With r2SCAN meta-GGA, we obtain for Zr₂Ti₂IrCu [Pmm2] (m/n superlattice, m = 2, n = 2) a calculated density of 8.507 g/cm^3, a mean nearest-neighbor separation of 2.729 Å, a lattice parameter along the a axis of 3.111 Å, a b of 10.38 Å, a c of 6.454 Å and a mean Ti–neighbor distance (14 nearest neighbors) of 2.995 Å.